1. gas-phase dissociative electron attachment e⁻ + TaCl5(SMe2) → TaCl5⁻ + Me2S: B2GP-PLYP-D3(BJ)//ωB97X-D3(BJ) (remark: not checked against measurements) minimum energy thermochemically required for the reaction at 0 K -1.38 eV
2. reaction VF4(g) + e⁻ → VF3⁻(g) + F(g): CCSD(T)//ωB97X-D3(BJ) (remark: not checked against measurements; some of this molecule's thresholds have a large triples correction; a structure keeps a stray imaginary mode) minimum energy thermochemically required for the reaction at 0 K 2.95 eV
3. gas-phase dissociative electron attachment e⁻ + Hnacnac → nacnac⁻ + H, parent molecule: N,N'-dimethyl-2,4-pentanediimine (enamine), nacnac: the neutral radical of the N,N'-dimethyl-2,4-pentanediiminato ligand: r2SCAN-D4//ωB97X-D3(BJ) (remark: not checked against measurements) minimum energy thermochemically required for the reaction at 0 K 2.07 eV
4. loss of Cl⁻ from MnO3Cl on gas-phase electron attachment to leave neutral MnO3: CCSD(T)//ωB97X-D3(BJ) (remark: not checked against measurements; some of this molecule's thresholds have a large triples correction; spin-contaminated) minimum energy thermochemically required for the reaction at 0 K -0.46 eV
5. gas-phase ion-pair dissociation e⁻ + PHCl → PCl⁺ + H⁻ + e⁻: r2SCAN-D4//ωB97X-D3(BJ) (remark: not checked against measurements) minimum energy thermochemically required for the reaction at 0 K 11.62 eV
6. the gas-phase ion-pair formation e⁻ + dmp → CH2NMe2⁻ + C2H4⁺ + e⁻, parent molecule: 3-dimethylaminopropyl radical: r2SCAN-D4//ωB97X-D3(BJ) (remark: not checked against measurements) minimum energy thermochemically required for the reaction at 0 K 11.26 eV
7. gas-phase dissociative electron attachment e⁻ + TaCl3(NEtMe) → TaCl2(NEtMe) + Cl⁻: ωB97M-V//ωB97X-D3(BJ) (remark: not checked against measurements; a ground state's spin is unsure; spin-contaminated) minimum energy thermochemically required for the reaction at 0 K 1.02 eV
8. gas-phase dissociative electron attachment e⁻ + GaEt3 → GaEt2 + C2H5⁻: B2GP-PLYP-D3(BJ)//ωB97X-D3(BJ) (remark: not checked against measurements) minimum energy thermochemically required for the reaction at 0 K 3.30 eV
9. the gas-phase ion-pair formation e⁻ + SiHEt2 → SiHEt⁻ + C2H5⁺ + e⁻: CCSD(T)//ωB97X-D3(BJ) (remark: not checked against measurements) minimum energy thermochemically required for the reaction at 0 K 9.84 eV
10. the gas-phase dissociative ionization e⁻ + Rh(CNMe) → Rh⁺ + CNMe + 2 e⁻, CNMe: methyl isocyanide: PBE0-D3(BJ)//ωB97X-D3(BJ) (remark: not checked against measurements; an atom's spin-orbit lowering may be too small) minimum energy thermochemically required for the reaction at 0 K 9.67 eV
11. the gas-phase dissociative ionization e⁻ + CFClBr2 → CFBr2⁺ + Cl + 2 e⁻: ωB97M-V//ωB97X-D3(BJ) minimum energy thermochemically required for the reaction at 0 K 11.16 eV
12. gas-phase dissociative electron attachment e⁻ + SeMeBr → SeMe + Br⁻: r2SCAN-D4//ωB97X-D3(BJ) (remark: not checked against measurements) minimum energy thermochemically required for the reaction at 0 K -1.10 eV
13. loss of Cl⁻ from CH2ClI on gas-phase electron attachment to leave neutral CH2I: CCSD(T)//ωB97X-D3(BJ) (remark: not checked against measurements) minimum energy thermochemically required for the reaction at 0 K -0.21 eV
14. gas-phase ion-pair formation e⁻ + Hf(NMe2)2(OH)2 → Hf(NMe2)2(OH)⁺ + OH⁻ + e⁻: r2SCAN-D4//ωB97X-D3(BJ) (remark: not checked against measurements) minimum energy thermochemically required for the reaction at 0 K 9.52 eV
15. gas-phase dissociative ionization e⁻ + SnEt3Cl → SnEt2Cl⁺ + C2H5 + 2 e⁻: PBE0-D3(BJ)//ωB97X-D3(BJ) (remark: not checked against measurements) minimum energy thermochemically required for the reaction at 0 K 9.34 eV
16. dissociative ionization of gaseous C2H5I into C2H5 + I⁺ + 2 e⁻ by electron impact, parent molecule: iodoethane: r2SCAN-D4//ωB97X-D3(BJ) minimum energy thermochemically required for the reaction at 0 K 12.56 eV